At the r2SCAN meta-GGA level, Ag₃Co₅Ti₂ (#156) shows an electronic density of states near the Fermi level (within about 0.4 eV) of 0.825 states/eV per atom, an electron spin polarization in an energy window around EF of -41.62 % and a largest on-site spin moment of 1.954 Bohr magnetons.
According to DFT (PBEsol), Cr substituting for Mn (next to 2 Fe, 8 Mn and 2 Pt) in Mn6FePt (P4/mmm) (1 in 24) (remark: doubtful: the cells may be in different spin or electronic states, so their differences needn't come from the stated change) has an electronic density of states near the Fermi level (within about 0.4 eV) of 1.020 states/eV per atom, an electron spin polarization in an energy window around EF of -1.94 %, a total spin magnetic moment of the cell of 7.41 Bohr magnetons and a largest on-site spin moment of 2.199 Bohr magnetons.
At the r2SCAN+D3(BJ) level, a neutral tin-site vacancy in CdS₂Sn (#123) (supercell size: 32 atoms) shows an electronic density of states near the Fermi level (within about 0.4 eV) of 0.190 states/eV per atom.
At the r2SCAN+SOC level, Sc₅Si₃ (#193) shows an electronic density of states near the Fermi level (within about 0.4 eV) of 0.604 states/eV per atom.
At the HSE06 hybrid DFT level, a neutral gold-site vacancy (next to 8 Au and 4 Zn) in Ag₄Au₅Zn₄ (#2) (supercell size: 26 atoms) shows an electronic density of states near the Fermi level (within about 0.4 eV) of 0.271 states/eV per atom.
According to DFT-LDA, a neutral iron-site vacancy (13-fold site) in Fe₆Ge₂P (#189) (supercell size: 27 atoms) has an electronic density of states near the Fermi level (within about 0.4 eV) of 0.742 states/eV per atom, an electron spin polarization in an energy window around EF of -69.26 %, a total spin magnetic moment of the cell of 32.55 Bohr magnetons and a largest on-site spin moment of 2.499 Bohr magnetons.
According to SOGGA, a barium-for-strontium substitution in Ca₂NSrZn (#47) (sublattice concentration 1/6) has an electronic density of states near the Fermi level (within about 0.4 eV) of 0.721 states/eV per atom.
At the r2SCAN meta-GGA level, CNSc₃Sn (#164) shows an electronic density of states near the Fermi level (within about 0.4 eV) of 0.342 states/eV per atom.
At the DFT-LDA level, Co₂FeGa₃Zr₃ (#189) shows an electronic density of states near the Fermi level (within about 0.4 eV) of 0.793 states/eV per atom, an electron spin polarization in an energy window around EF of -1.01 % and a largest on-site spin moment of 0.505 Bohr magnetons.
According to MS-PBEl, C₂TaZr (#156) has an electronic density of states near the Fermi level (within about 0.4 eV) of 0.256 states/eV per atom.
According to r2SCAN meta-GGA, Al₃Ge₂PtY₃ (#189) has an electronic density of states near the Fermi level (within about 0.4 eV) of 0.379 states/eV per atom.
According to r2SCAN+rVV10, neutral interstitial copper in F₆OsRb₂ (#164) (supercell size: 27 atoms) (remark: doubtful: the run may have ended in a false, metastable or unconverged electronic or spin state) has an electronic density of states near the Fermi level (within about 0.4 eV) of 0.332 states/eV per atom and an electron spin polarization in an energy window around EF of -97.75 %.
At the HSE06 hybrid DFT level, Bi substituting for Sb (9-fold site) in Ti2SiSb3 (P-4m2) (1 in 12) shows an electronic density of states near the Fermi level (within about 0.4 eV) of 0.319 states/eV per atom.
At the HSE06 hybrid DFT level, B₂GeV₅ (#69) shows an electronic density of states near the Fermi level (within about 0.4 eV) of 0.315 states/eV per atom.
According to HSE06 hybrid DFT, a neutral silicon-site vacancy (4-fold site) in AlNi₄Si₃Y₂ (#115) (supercell size: 30 atoms) has an electronic density of states near the Fermi level (within about 0.4 eV) of 0.494 states/eV per atom.
According to r2SCAN meta-GGA, a neutral lanthanum-on-yttrium antisite (site 1 of 2) in La₂ScTe₆Y₃ (#2) (supercell size: 36 atoms) has an electronic density of states near the Fermi level (within about 0.4 eV) of 0.678 states/eV per atom.